First-principles data

- am-InGaZnO4, O atom (bonded to 2 In and 1 Ga; 3.85 Å from the defect) at interstitial H (charge -1; as a hydroxyl; nearest metals Ga at 2.2 Å, Zn at 2.4 Å, Ga at 2.4 Å, In at 2.9 Å and Ga at 3.0 Å): LAK on r2SCAN geometries (remark: such values missed their lab check; a learned potential made the glass; metals trap two of the electrons, and in HSE06 such forms are almost never as stable as charge +1; includes a lasting rearrangement of the glass) ¹⁷O quadrupole coupling C_Q (eQV_zz/h) 5.03 MHz
- amorphous Al2O3 surface with F at an areal density of 7.2 atoms/nm², N atom (bonded to N) of intact adsorbed N2O, surface coverage 0.90 nm⁻²: r2SCAN ΔSCF on r2SCAN+rVV10 geometries (remark: not checked against measurements; one small patch, and a learned potential made the glass; the surface is metastable, as it has a lower form) N 1s BE shift due to initial-state effects (reference: N attached to one N in an isolated N2O molecule) 2.20 eV